Simulation summary

[r2SCAN] amorphous InGaZnO4, O atom (bonded to 2 In and 2 Zn; 3.86 Å from the defect) at an O vacancy holding one H (charge -1; as H on metal; the missing O was bonded to 1 In, 1 Ga and 1 Zn; nearest metals Zn at 2.0 Å, In at 2.1 Å, Ga at 2.2 Å, Ga at 2.6 Å and Ga at 2.9 Å) (remark: not checked against measurements; a learned potential made the glass; it may ionize in a larger cell; metals trap two of the electrons, and in HSE06 such forms are almost never as stable as charge +1; without the cell's charged background, about 0.2 eV higher per unit of positive charge; with the core hole its sign may differ): ΔEB(O 1s, initial state) with respect to the pristine-film O average = -0.60 eV, O 1s BE shift (initial state only, same atom, defective minus pristine) = -0.21 eV
[r2SCAN] amorphous indium gallium zinc oxide with an atomic ratio of In:Ga:Zn = 4:2:3, O atom (bonded to 1 In and 3 Zn; 3.28 Å from the defect) at an O vacancy holding one H (charge +1; as H on metal; the missing O was bonded to 1 In, 1 Ga and 1 Zn; nearest metals Ga at 1.9 Å, Zn at 2.3 Å, In at 2.6 Å, Zn at 3.0 Å and In at 3.5 Å) (remark: not checked against measurements; a learned potential made the glass; without the cell's charged background, about 0.2 eV higher per unit of positive charge; with the core hole its sign may differ): ΔEB(O 1s, initial state) with respect to the pristine-film O average = -0.23 eV, O 1s BE shift (initial state only, same atom, defective minus pristine) = 0.04 eV
[r2SCAN] Ga₂O₃ with an amorphous structure, O atom (bonded to 3 Ga; 3.23 Å from the defect) at interstitial H (charge +1; as a hydroxyl; nearest metals Ga at 2.2 Å, Ga at 2.3 Å, Ga at 2.6 Å, Ga at 2.9 Å and Ga at 2.9 Å) (remark: not checked against measurements; a learned potential made the glass; includes a lasting rearrangement of the glass; without the cell's charged background, about 0.2 eV higher per unit of positive charge; with the core hole its sign may differ): ΔEB(O 1s, initial state) with respect to the pristine-film O average = 0.32 eV, O 1s BE shift (initial state only, same atom, defective minus pristine) = -0.34 eV
[r2SCAN] amorphous indium gallium zinc oxide with an atomic ratio of In:Ga:Zn = 1:3:6, O atom (bonded to 1 Ga and 3 Zn; 3.76 Å from the defect) at interstitial H (charge +1; as a hydroxyl; nearest metals Ga at 2.4 Å, Zn at 2.6 Å, Zn at 2.7 Å, Zn at 2.8 Å and Ga at 3.2 Å) (remark: not checked against measurements; a learned potential made the glass; without the cell's charged background, about 0.2 eV higher per unit of positive charge; with the core hole its sign may differ): ΔEB(O 1s, initial state) with respect to the pristine-film O average = 0.17 eV, O 1s BE shift (initial state only, same atom, defective minus pristine) = 0.07 eV
[r2SCAN] amorphous In-Ga-Zn oxide (In:Ga:Zn = 1:4:1), O atom (bonded to 1 In, 1 Ga and 1 Zn; 3.32 Å from the defect) at interstitial H (charge +1; as a hydroxyl; nearest metals Ga at 2.4 Å, Ga at 2.6 Å, In at 2.6 Å, Ga at 2.8 Å and Ga at 2.9 Å) (remark: not checked against measurements; a learned potential made the glass; includes a lasting rearrangement of the glass; without the cell's charged background, about 0.2 eV higher per unit of positive charge; with the core hole its sign may differ): ΔEB(O 1s, initial state) with respect to the pristine-film O average = -0.20 eV, O 1s BE shift (initial state only, same atom, defective minus pristine) = 0.01 eV
[r2SCAN] amorphous indium gallium zinc oxide with an atomic ratio of In:Ga:Zn = 1:1:4, O atom (bonded to 1 In, 1 Ga and 1 Zn; 3.15 Å from the defect) at interstitial H (charge -1; as a hydroxyl; nearest metals Ga at 2.4 Å, Zn at 2.5 Å, Zn at 2.6 Å, Ga at 2.8 Å and Ga at 3.0 Å) (remark: not checked against measurements; a learned potential made the glass; it may ionize in a larger cell; metals trap two of the electrons, and in HSE06 such forms are almost never as stable as charge +1; without the cell's charged background, about 0.2 eV higher per unit of positive charge; with the core hole its sign may differ): ΔEB(O 1s, initial state) with respect to the pristine-film O average = -0.18 eV, O 1s BE shift (initial state only, same atom, defective minus pristine) = 0.03 eV
[r2SCAN] amorphous indium gallium zinc oxide with an atomic ratio of In:Ga:Zn = 1:1:2, O atom (bonded to 1 In, 1 Ga and 2 Zn; 2.55 Å from the defect) at an O vacancy (charge 0; the missing O was bonded to 1 In, 1 Ga and 2 Zn; nearest metals Zn at 1.6 Å, Zn at 1.7 Å, In at 2.1 Å, Ga at 2.9 Å and Ga at 3.7 Å) (remark: not checked against measurements; a learned potential made the glass; includes a lasting rearrangement of the glass; with the core hole its sign may differ): ΔEB(O 1s, initial state) with respect to the pristine-film O average = -0.01 eV, O 1s BE shift (initial state only, same atom, defective minus pristine) = 0.24 eV
[r2SCAN] amorphous indium gallium zinc oxide with an atomic ratio of In:Ga:Zn = 5:1:6, O atom (bonded to 3 In and 1 Zn; 2.91 Å from the defect) at an O vacancy (charge 0; the missing O was bonded to 2 In and 2 Zn; nearest metals Zn at 2.1 Å, In at 2.3 Å, Zn at 2.3 Å, In at 2.5 Å and Zn at 2.9 Å) (remark: not checked against measurements; a learned potential made the glass; it may ionize in a larger cell; with the core hole its sign may differ): ΔEB(O 1s, initial state) with respect to the pristine-film O average = 0.58 eV, O 1s BE shift (initial state only, same atom, defective minus pristine) = 0.57 eV